Calculated properties

transition-state theory on HSE06-D3(BJ)//r²SCAN+rVV10 gives the reaction O-H* + HfCp2Me2 → O-Hf(C5H5)2Me* + CH4 (HfCp2Me2 = bis(cyclopentadienyl)dimethylhafnium) at a full inhibitor layer of (dimethylamino)trimethylsilane (bound by SiMe3(NMe2) + H* → SiC3H9* + C2H7N; 2.8 per nm²), less one molecule per cell, on amorphous SiO2 with 4.1 OH per nm² (1.45 nm² cell, gas at 10 Pa) (remark: not checked against measurements; one patch of a glass that a learned potential made; the slab has a lower form; with estimated vibrations) a log₁₀ of the net reaction rate per surface site (s⁻¹) at 150 °C, side reactions ignored of -6.0, a log₁₀ of the net reaction rate per surface site (s⁻¹) at 250 °C, side reactions ignored of -5.3 and a log₁₀ of the net reaction rate per surface site (s⁻¹) at 350 °C, side reactions ignored of -4.8.